According to DFT-PBE, a C1 Si3(100) slab in #42 (6.8 Å slab) has an electron affinity χ of 4.3 eV.